Simulation summary

With ωB97M-V/SMD//B3LYP-D4 with no outer waters, we obtain for aqueous [Y(C10H12N2O8)(H2O)2]⁻ (dodecahedral, singlet, ligand bound by 2 amine N and 4 carboxyl O; ligand, in any protonation state: ethylenediaminetetraacetate) a lowest Y–O(carboxyl) Wiberg bond index of 0.39, a largest Wiberg bond index between Y and a carboxyl O of the ligand of 0.41, a Wiberg index of the yttrium–amine nitrogen bond of 0.24 and an Y–O(H2O) WBI of 0.28.